Relaxed structures from a DFT study of the gas-phase protolysis Ta(NH2)3Br2 + NH3 → Ta(NH2)4Br + HBr

They can include metastable forms and fragments. Learned potentials proposed many of the starting structures.

A free molecule (1 Br, 8 H, 4 N and 1 Ta atoms, singlet), relaxed in ωB97X-D3(BJ):
14
pbc="F F F"
Ta 0.119 -0.202 -0.13
Br 1.484 -1.618 -1.804
N 1.9 0.565 0.33
H 2.75 0.342 -0.166
H 2.027 1.335 0.97
N -1.024 0.165 -1.72
H -1.798 0.813 -1.713
H -0.799 -0.144 -2.654
N -0.778 1.272 0.859
H -1.337 1.115 1.685
H -0.755 2.257 0.633
N -0.505 -1.646 1.044
H 0.034 -2.033 1.807
H -1.316 -2.221 0.858

The reactants' complex (2 Br, 9 H, 4 N and 1 Ta atoms, singlet), relaxed in ωB97X-D3(BJ):
16
pbc="F F F"
Ta 0.094 -0.406 0.172
Br 1.78 -1.679 -1.32
Br -1.686 -2.172 -0.486
N 1.64 0.816 0.395
H 1.57 1.724 0.832
H 2.583 0.615 0.094
N 0.197 -1.308 1.91
H -0.382 -2.097 2.162
H 0.891 -1.111 2.618
N -1.156 1.044 0.692
H -1.5 1.826 0.154
H -1.569 1.049 1.614
N -0.547 0.368 -1.961
H -0.266 -0.367 -2.604
H -1.555 0.47 -2.023
H -0.092 1.229 -2.249
